DFT results

Crystal  Space group  Theory  E_f [eV/atom]
Cd2Hg2S5Zn  I-4m2, No. 119  r2SCAN+rVV10  -0.6